Calculated properties

strontium iron rhodium oxide Sr₄FeRh₂O₉ (P321, trigonal) by r2SCAN+U -> formation energy per atom -2.28 eV/atom
Hf6CoAl2 (P-62m) by r2SCAN meta-GGA -> formation energy per atom -0.33 eV/atom
KPaS3 (R-3) by r2SCAN+rVV10 -> formation energy per atom -1.78 eV/atom
NiPd₄Au₃ intermetallic (I4/mmm, tetragonal) by r2SCAN meta-GGA -> formation energy per atom -0.05 eV/atom